First-principles data

At the TASK level, near-interface V_O, a-Al2O3 on bixbyite In2O3(001) (1.9 Å deep in the a-Al2O3 layer measured from interface 2, bonded to 3 Al) (remark: one site in one model; one charge is only metastable; the same calculation in HSE06 missed its lab check) shows an E(+1/0) − E_V in bixbyite In2O3 of 3.40 eV.